LaAu2, (110) film, about 8 Å thick, with In for the outermost Au
functional: PBEsol
average nearest-neighbour interatomic distance: 2.854 angstrom
thickness between the outermost atoms: 7.153 angstrom
nearest-neighbour distance from a substitution site to the rest of the slab: 2.728 angstrom

GaBa<sub>3</sub>N<sub>3</sub> (P6<sub>3</sub>/m), (0001)-oriented surface, 8.5-Å-thick slab
functional: PBE0@PBE
calculated electronic band gap: 2.16 eV

TaWMo2 (Fm-3m), (110) surface, 6.8 Å film
functional: EAM (force field)
surface energy: 2.29 J/m²

BaSrTiPbO6 (Pmm2)
functional: PBE
remark: doubtful: the cell and its end members may not have kept one structure
ΔH<sub>mix</sub> relative to Ba<sub>2</sub>TiPbO<sub>6</sub> (P4mm) and Sr<sub>2</sub>TiPbO<sub>6</sub> (P4mm): 3.183 meV per atom